{"compound": "ScTi2N2", "space_group": "C2/m", "method": "r2SCAN meta-GGA", "magnetic moment [μB per atom]": 0.00}
{"compound": "AgMgGaTe3", "space_group": "Cm", "method": "r2SCAN+rVV10", "density [g/cm3]": 5.17, "energy relative to competing phases [meV per atom]": 31, "atomisation energy per atom [eV/atom]": 3.10}
{"compound": "Ba5Bi3O", "space_group": "Fmmm", "method": "HSE06 hybrid DFT", "calculated energy gap [eV]": 0.38}
{"compound": "scheelite-type AgReO4", "method": "DD-r2SCANH with spin-orbit coupling", "energy by which the lowest direct gap exceeds the band gap with the DD-r2SCANH functional [eV]": 0.15}
{"compound": "clinopyroxene MgGeO3", "space_group": "C2/c", "system": "temperature: 300", "method": "Boltzmann equation in PBEsol", "isotropic average of κ_ph at room temperature from the Peierls-Boltzmann equation at the PBEsol level [W/m-K]": 11.21, "lowest directional κ_L at room temperature from the PBEsol phonon Boltzmann transport equation [W/m-K]": 8.70, "ratio of κ_ph in the most conductive direction to that in the least conductive (300 K, Boltzmann equation, PBEsol)": 1.83, "average fractional linewidth Γ/ω at room temperature from the phonon BTE with PBEsol force constants [%]": 1.27, "coherence fraction κ_C/κ_L at room temperature (PBEsol, BTE) [%]": 4.64}
{"compound": "Sc2OsIr", "space_group": "Fm-3m", "system": "(111) surface", "method": "r2SCAN meta-GGA", "surface formation energy [J m-2]": 2.35}
{"compound": "Fe4AlGe(010) slab", "space_group": "C2/m", "method": "r2SCAN meta-GGA", "work function Φ [eV]": 4.55}
{"compound": "VO", "space_group": "Pmmn", "method": "r2SCAN+U, from the elastic constants", "longitudinal sound velocity v_l (polycrystalline average) [km s⁻¹]": 7.59, "transverse elastic wave velocity v_t of the polycrystalline material [km s⁻¹]": 4.35, "elastic Debye temperature [K]": 648, "measured": "VO (Fm-3m): Debye temperature 614 K"}
{"compound": "Li3Sn4Se8", "space_group": "R-3m", "system": "element: Sn", "method": "r2SCAN+rVV10", "maximum isomer shift difference Δδ between ¹¹⁹Sn sites [mm/s]": 1.28, "¹¹⁹Sn QS [mm/s]": 0.08}
{"compound": "Ag7Al3(11-2) slab", "space_group": "C2/m", "method": "r2SCAN meta-GGA", "surface formation energy [J m-2]": 0.92}
{"compound": "Ta2Cr2C3", "space_group": "R-3m", "system": "wavelength: 555, thickness: 200", "method": "PBEsol, from the optical spectrum", "free-carrier plasma frequency ω_p [eV]": 3.87}
{"compound": "WTeSe", "space_group": "P-3m1", "system": "temperature: 900, carriers: electrons, doping: 19", "method": "r2SCAN meta-GGA", "AMSET input high-frequency relative permittivity": 12.8}